First-principles data

When Fe2In2O7 in Fd-3m, cubic is calculated with r2SCAN+U, the bulk modulus is 198 GPa.

We ran r2SCAN meta-GGA on Ba3Ga2Si4 in C2/m, monoclinic and found that its interband contribution to ε2 at 3 eV is 12 and its interband contribution to ε2 at 5 eV is 7.8.